[LDA] Ta3VO10 in Pm, at 12 GPa: longest distance from V to its first shell of neighbours = 1.892 Å, change in volume = -9.642 %